Within r2SCAN+rVV10, ThIn2Br6 (#15) is found to have an indium electric field gradient (V$_{zz}$) of -3.00 ×10²¹ V/m², an asymmetry parameter of the electric field gradient at In of 0.41, a magnitude of e²qQ/h at the In site of 56.1 MHz, a highest NQR transition frequency for In of 9.21 MHz, a thorium electric field gradient (V$_{zz}$) of -19.3 ×10²¹ V/m² and an asymmetry parameter of the electric field gradient at Th of 0.79.
Within r2SCAN+rVV10, Sr$_{2}$AgBr$_{5}$ (No. 15) is found to have a silver electric field gradient (V$_{zz}$) of 2.60 ×10²¹ V/m², an asymmetry parameter of the electric field gradient at Ag of 0.88, a strontium electric field gradient (V$_{zz}$) of -2.43 ×10²¹ V/m², an asymmetry parameter of the electric field gradient at Sr of 0.75, a magnitude of e²qQ/h at the Sr site of 17.9 MHz and a highest NQR transition frequency for Sr of 2.84 MHz.
Mg$_{8}$CuGa$_{2}$ (No. 12) was studied in r²SCAN, where its copper electric field gradient (V$_{zz}$) equals -0.93 ×10²¹ V/m², its asymmetry parameter of the electric field gradient at Cu equals 0.22, its magnitude of e²qQ/h at the Cu site equals 4.96 MHz, its highest NQR transition frequency for Cu equals 2.50 MHz, its gallium electric field gradient (V$_{zz}$) equals 2.46 ×10²¹ V/m² and its asymmetry parameter of the electric field gradient at Ga equals 0.89.
Within r2SCAN+rVV10, KNbS$_{4}$ (No. 15) is found to have a potassium electric field gradient (V$_{zz}$) of -0.92 ×10²¹ V/m², an asymmetry parameter of the electric field gradient at K of 0.34, a magnitude of e²qQ/h at the K site of 1.34 MHz, a highest NQR transition frequency for K of 0.680 MHz, a niobium electric field gradient (V$_{zz}$) of 7.62 ×10²¹ V/m² and an asymmetry parameter of the electric field gradient at Nb of 0.95.
Rb2GeBr5Cl (I4mm) was studied in r2SCAN+rVV10, where its rubidium electric field gradient (V$_{zz}$) equals 0.51 ×10²¹ V/m², its asymmetry parameter of the electric field gradient at Rb equals 0.00, its magnitude of e²qQ/h at the Rb site equals 1.64 MHz, its highest NQR transition frequency for Rb equals 0.821 MHz, its germanium electric field gradient (V$_{zz}$) equals -0.144 ×10²¹ V/m² and its asymmetry parameter of the electric field gradient at Ge equals 0.00.
Within r2SCAN+rVV10, Sr2Eu2SbAsO (I4mm) is found to have a europium electric field gradient (V$_{zz}$) of -25.4 ×10²¹ V/m², an asymmetry parameter of the electric field gradient at Eu of 0.16, a magnitude of e²qQ/h at the Eu site of 555 MHz, a highest NQR transition frequency for Eu of 166 MHz, an antimony electric field gradient (V$_{zz}$) of -3.50 ×10²¹ V/m² and an asymmetry parameter of the electric field gradient at Sb of 0.00.
LaRh$_{5}$SnP$_{2}$ (No. 123) was studied in r²SCAN, where its phosphorus electric field gradient (V$_{zz}$) equals -3.47 ×10²¹ V/m² and its asymmetry parameter of the electric field gradient at P equals 0.00.
ScCrF$_{6}$ (No. 225) was studied in r2SCAN+U, where its scandium electric field gradient (V$_{zz}$) equals 0.00 ×10²¹ V/m², its chromium electric field gradient (V$_{zz}$) equals 0.00 ×10²¹ V/m², its fluorine electric field gradient (V$_{zz}$) equals 10.6 ×10²¹ V/m² and its asymmetry parameter of the electric field gradient at F equals 0.00.